Simulation summary

| Compound | Space group | Case | Functional | Remark | Heat of formation [eV per atom] | lab value |
|---|---|---|---|---|---|---|
| rock-salt NaCl | Fm-3m | - | r²SCAN | - | -2.09 | formation enthalpy -411 kJ/mol (298 K, bomb calorimetry) |
| Cu2InGaO4 | P-6m2 | SL with (m, n) = (2, 2) | MACE-MPA-0 (machine-learned potential) | - | -1.33 | - |
| Zr2TaNbC2N2 | Pm | SL with (m, n) = (1, 1) | r²SCAN | doubtful: it includes the strain energy of another functional's geometry | -1.25 | - |
| Ga3Sb2As | P-4m2 | - | GGA-PBE | - | -0.21 | - |